DFT results

formula; symmetry; system; theory; result
TbWB4; Pbam; -; r²SCAN; "density ρ 10.04 g/cm3; energy relative to the most stable decomposition products -45 meV per atom"
Ag16BiGa7B8S32; I-4; -; r2SCANh; average volume per atom 19.1 Å³ per atom
AgCu7Sb8F48; Fm-3m; -; HSE; computed band gap Eg 0.65 eV
Hf5N4; I4/m; -; r²SCAN; "density ρ 13.62 g/cm3; energy relative to the most stable decomposition products 43 meV per atom; cohesive energy 7.37 eV per atom; Fermi-level density of states 0.44 per eV per atom"
Mg3ZnS4; P-43m; -; r²SCAN; computed minimum direct band gap 3.59 eV
Ga2BiP; I-42d; -; r²SCAN; average volume per atom 25.3 Å³ per atom
Ru5Si3; Pbam; (010) surface; r²SCAN; surface energy σ 2.37 J/m2
Cs2LiVO4; Cmc21; (100) surface; HSE06, as a correction to r2SCAN+rVV10; "ionization potential from the HSE06 hybrid functional 6.77 eV; HSE06 electron affinity 1.14 eV"
orthorhombic CaZrO3; Pnma; interstitial Be; the study of a defect (r2SCAN, against HSE06's band edges, with one trapped carrier's self-interaction removed); "ΔHf of the defect at EF = E_VBM + Eg/2 in its most favorable growth limit -1.39 eV; formation energy of the interstitial with the Fermi level at midgap, referenced to the pure element -1.67 eV"
BaMg4Ge3; P4/mmm; -; r2SCAN+rVV10; E_form -0.49 eV per atom
Nd2Nb3Si4; Pnma; -; r²SCAN; "density ρ 6.58 g/cm3; energy relative to the most stable decomposition products -7 meV per atom; Fermi-level density of states 0.32 per eV per atom"
KSn2Br5; I4/mcm; -; r2SCAN+rVV10; "rigidity modulus 10 GPa; Young's modulus (Y) 26 GPa"